Calculated properties

[HSE06] CaZr2O2N2 (Pnma, #62): frequency of the highest optical mode at Γ calculated with the HSE06 hybrid functional, neglecting LO–TO splitting = 823 1/cm, integrated molar absorption coefficient of the strongest IR line at the HSE06 level = 2456 km/mol per formula unit, summed intensity of all IR-active modes per unit volume with the HSE06 hybrid functional = 123.16 km/mol per Å³, HSE06 intensity of the strongest IR band as a share of the total IR intensity = 22 %, HSE06 frequency of the most intense IR mode = 219 1/cm
[r2SCAN] La3Ti2Ge2Si2N11 (Pba2, #32): D_calc = 5.14 g/cc, energy above the convex hull of competing phases = 9 meV per atom, cohesive energy = 5.85 eV per atom
[HSE06] SrCr2O4 (Pnma, #62): heat of formation = -2.51 eV per atom
[r2SCAN] AgGaSi2As2P2 (C2), temperature: 300, carriers: holes, doping: 19: AMSET p-type PF_best/PF_worst at 300 K and the optimal doping for the best axis = 4.1, peak p-type ZT at 300 K with an assumed lattice thermal conductivity = 0.60, deformation potential constant for holes = 2.0 eV, ε∞ used in AMSET = 12.5, zero-frequency dielectric constant ε(0) given to AMSET = 14.4, effective polar optical phonon energy = 33 meV